{"formula": "CsCl-type RuSi(110) slab with one Ga-for-Ru substitution 2.2 Å below its Ru/Si-terminated surface", "xc": "r2SCAN+rVV10 on rescaled rev-vdW-DF2 geometries", "remark": "the same calculation in rev-vdW-DF2 missed its lab check on pure metals", "substitutional impurity formation energy (μ_Ga set by gaseous GaH3 minus 3/2 H2, μ_Ru by bulk solid Ru) [eV]": 1.11, "segregation energy ΔE_seg referenced to a like site 4.2 Å beneath the surface (negative values favour this site) [eV]": -0.91}